DFT results

TASK gives missing O atom near the interface of amorphous SiO₂ with amorphous InGaZnO₄ (2.2 Å into the amorphous InGaZnO4 from interface 1, at a site bonded to 1 Ga + 1 In + 1 Zn) (remark: one site in one model; a metastable level in HSE06; the same calculation in HSE06 missed its lab check) a (+1/0) charge transition level above the VBM of amorphous InGaZnO₄ of 1.12 eV.